Simulation summary

PBEsol on HSE06 geometries gives Cd_C in cubic diamond (carbon) (charge 0, spin 1, about C3v symmetry, nucleus: C with 4 C at 1.51 to 1.55 Å, 2.28 Å from the atom with the most spin, mean of 3 alike) a ¹³C isotropic hyperfine parameter a_iso of 11.2 MHz, a dipolar part of the ¹³C hyperfine interaction, (A∥ − A_iso)/2 of 1.87 MHz and a spin density integrated over the atom's Voronoi cell of 0.028 electrons.

hybrid DFT (HSE06) gives Ga on Si's site next to Sc on Si's site in 4H-SiC (P63mc) (4H polytype, charge -1, spin 1/2, on the hexagonal site of Si and the quasi-cubic site of Si, about Cs symmetry, nucleus: C with 2 Si at 1.82 to 1.83 Å, 1 Ga at 2.00 Å and 1 Sc at 2.12 Å, with the most spin) a ¹³C isotropic hyperfine parameter a_iso of 54.5 MHz, a dipolar part of the ¹³C hyperfine interaction, (A∥ − A_iso)/2 of 53.8 MHz, a spin density integrated over the atom's Voronoi cell of 0.564 electrons, a s-projected spin magnetization within the atom's PAW sphere of 0.018 electrons and a p-orbital spin population in the atom's PAW sphere of 0.304 electrons.